[transition-state theory on r2SCAN+rVV10] clean Cu(111), HfCl4 adsorbed on a full inhibitor layer of butylsilane (bound by SiH3(nBu) → SiC4H11* + ½ H2; 6.1 per nm²), less one molecule per cell,, 1.48 nm² cell, gas at 10 Pa (remark: not checked against measurements; with estimated vibrations): log10(equilibrium coverage) of the molecularly adsorbed species at 250 °C, as a fraction of sites and with reactions neglected = -8.9
[r2SCAN+rVV10] clean Pt(111), reaction HfCl4 → HfCl3* + Cl* at a full inhibitor layer of butylphosphonic acid (bound by BuPO3H2 → PC4H10O3* + ½ H2; 4.8 per nm²), less one molecule per cell,, 1.67 nm² cell (remark: not checked against measurements; an unconfirmed saddle; the reference layer relaxed to a lower form): transition-state energy referenced to the reactants at infinite separation = -1.70 eV, Ea from the adsorbed state = 0.85 eV, change in transition-state energy due to the inhibitor (inhibited − uninhibited, most favorable site on each) = -0.01 eV
[transition-state theory on r2SCAN+rVV10] clean TiN(100) surface, Mo(CO)6 adsorbed on a full inhibitor layer of (dimethylamino)dimethyl(octyl)silane (bound by SiMe2(nOct)(NMe2) → SiC12H28N* + ½ H2; 1.1 per nm²), less one molecule per cell,, 1.78 nm² cell (remark: not checked against measurements; its electronic state is in doubt; with estimated vibrations): Arrhenius activation energy of molecular desorption at 250 °C = 1.83 eV, log10(A_des / s⁻¹) for molecular desorption at 250 °C = 18.9, log10 of the molecular desorption rate constant in s⁻¹ at 150 °C = -2.9, log10 of the molecular desorption rate constant in s⁻¹ at 250 °C = 1.3, log10 of the molecular desorption rate constant in s⁻¹ at 350 °C = 4.1
[transition-state theory on r2SCAN+rVV10] clean Ta(110), MoCl5 adsorbed on a full inhibitor layer of aniline (bound by aniline → C6H6N* + ½ H2; 2.4 per nm²), less one molecule per cell,, 1.23 nm² cell (remark: not checked against measurements; with estimated vibrations): Arrhenius activation energy of molecular desorption at 400 °C = 7.45 eV, log10(A_des / s⁻¹) for molecular desorption at 400 °C = 19.0, log10 of the molecular desorption rate constant in s⁻¹ at 250 °C = -52.9, log10 of the molecular desorption rate constant in s⁻¹ at 400 °C = -36.8, log10 of the molecular desorption rate constant in s⁻¹ at 550 °C = -26.7
[rev-vdW-DF2//r2SCAN+rVV10] amorphous Ta2O5 with 4.7 OH per 100 Å² of surface, reaction MoCl5 → MoCl4* + Cl* at a full inhibitor layer of trimethoxy(propyl)silane (bound by Si(nPr)(OMe)3 + H* → SiC5H13O2* + CH4O; 1.6 per nm²), less one molecule per cell,, 1.27 nm² cell (remark: not checked against measurements; in the adsorbed product the ligand only bridges to the surface; one patch of a glass that a learned potential made; the slab has a lower form): reaction energy to the adsorbed products, relative to the separated reactants = -1.21 eV
[transition-state theory on optB88-vdW//r2SCAN+rVV10] Cl-covered α-cristobalite SiO2(101) (Cl coverage 4.9 nm⁻²), RuO4 adsorbed, 1.63 nm² cell, gas at 10 Pa (remark: not checked against measurements): log10(equilibrium coverage) of the molecularly adsorbed species at 250 °C, as a fraction of sites and with reactions neglected = -7.8
[optB88-vdW//r2SCAN+rVV10] hydroxylated monoclinic ZrO2(-111) with 4.5 bridging OH nm⁻², reaction Ru(acac)3 → RuC15H21O6* (in which its C bonds to the surface's O; Ru(acac)3 = tris(acetylacetonato)ruthenium), 1.33 nm² cell (remark: r2SCAN+rVV10 missed its lab check on barriers; crowded by its periodic images): transition-state energy referenced to the reactants at infinite separation = -0.90 eV
[transition-state theory on optB88-vdW//r2SCAN+rVV10] clean W(110), tricarbonyl(cycloheptatriene)molybdenum adsorbed on a full inhibitor layer of butanethiol (bound by BuSH → C4H9S* + ½ H2; 6.1 per nm²), 1.48 nm² cell, gas at 10 Pa (remark: not checked against measurements; its electronic state is in doubt; with estimated vibrations): log10(equilibrium coverage) of the molecularly adsorbed species at 250 °C, as a fraction of sites and with reactions neglected = -9.4
[optB88-vdW//r2SCAN+rVV10] clean Ru(0001), reaction [C2H5O]* + RuCp2 → C5H5* + [C2H5O]Ru(C5H5) (RuCp2 = bis(cyclopentadienyl)ruthenium) at a full inhibitor layer of ethanol (bound by EtOH → C2H5O* + ½ H2; 5.7 per nm²), 1.57 nm² cell (remark: not checked against measurements; a lower path may exist; from a constrained structure, not a true saddle): Ea from the adsorbed state = 3.60 eV
[r2SCAN+rVV10] Si(100)-(2×1):H with one H per dimer atom, bis(tert-butylimido)bis(dimethylamido)molybdenum adsorbed, 2.36 nm² cell: μ_cell(after adsorption) − μ_cell(before adsorption), positive for the positive end outward = 0.12 e Å, ΔZPE for adsorption = 0.03 eV, harmonic ΔS of adsorption at 250 °C and 1 bar = -223 J/(mol K)
[transition-state theory on optB88-vdW//r2SCAN+rVV10] amorphous HfO2 with 6.7 OH per 100 Å² of surface, HfI4 adsorbed on a full inhibitor layer of (dimethylamino)trimethylsilane (bound by SiMe3(NMe2) + H* → SiC3H9* + C2H7N; 2.5 per nm²), 1.19 nm² cell, gas at 10 Pa (remark: not checked against measurements; one patch of a glass that a learned potential made; with estimated vibrations): log10(equilibrium coverage) of the molecularly adsorbed species at 250 °C, as a fraction of sites and with reactions neglected = -5.4
[transition-state theory on r2SCAN+rVV10 (no better than guessing on published processes)] bare Ru(0001) versus 4H-SiC(0001), with one OH on each top Si atom, initial uptake of (1-ethyl-1,4-cyclohexadiene)(ethylbenzene)ruthenium with no inhibitor, precursor at 10 Pa (remark: this method missed its lab check on sticking probabilities; first steps on ideal surfaces, not a film's selectivity; the limits are for a further step that takes 1 s or no time; this approach missed its lab check on selectivity; uptake on Ru(0001) may be too high; uptake on hydroxylated SiC is rough): lower bound on log₁₀(r_Ru(0001)/r_SiC) for hydroxylated SiC at 150 °C = 18.3, lower bound on log₁₀(r_Ru(0001)/r_SiC) for hydroxylated SiC at 250 °C = 15.9, lower bound on log₁₀(r_Ru(0001)/r_SiC) for hydroxylated SiC at 350 °C = 14.1, upper bound on log₁₀(r_Ru(0001)/r_SiC) for hydroxylated SiC at 150 °C = 25.3, upper bound on log₁₀(r_Ru(0001)/r_SiC) for hydroxylated SiC at 250 °C = 23.7, upper bound on log₁₀(r_Ru(0001)/r_SiC) for hydroxylated SiC at 350 °C = 20.7